Calculated properties

Crystal & Space group & Theory & Largest local spin magnetic moment μ$_{spin}$ [μ_B] \\
\hline
MnCs$_{3}$O$_{3}$ & #1 & r2SCAN+rVV10 & 3.172 \\